1. intermediate species in Cd–Te bond rupture via H3PO4 attack on Cd(OH)(H2O)2-TeH (a molecular model of CdTe) in aqueous medium, 3 further explicit waters, etchant at 1 mol/L, a path on which the metal first binds the new group; at this point: with the bond whole and a new group other than water on the metal: B3LYP-D4/C-PCM cadmium–tellurium separation along the bond to the leaving group 2.711 Å